Computed values

compound & case & method & remark & ΔE of reaction, isolated reactants to isolated products [eV] \\
\hline
a Si dangling bond (backed by two Si and one O) near the interface of HfSiO4 on Si(001) & 0.7 Å into the Si from interface 1, the upper (001) face of Si against HfSiO4, total charge 0, reaction: Si• + HF → Si-F + H & RPBE & one path at one site in one model; not checked against measurements & 0.27 \\
near-interface Ge dangling bond backed by three Ge, GeO$_{2}$ on Ge(001) & 1.5 Å into the Ge from interface 2, total charge 0, reaction: Ge• + H2 → Ge-H + H & HSE06 hybrid DFT & one path at one site in one model; not checked against measurements & 1.45 \\
a Ga dangling bond (backed by two As and one O) near the interface of Al2O3 on cation-terminated In0.5Ga0.5As(001) & 0.5 Å into the In0.5Ga0.5As from interface 1, the upper cation-terminated (001) face of In0.5Ga0.5As against Al2O3, total charge 0, reaction: Ga• + HCl → Ga-Cl + H & HSE06 hybrid DFT & one path at one site in one model; not checked against measurements & 0.65 \\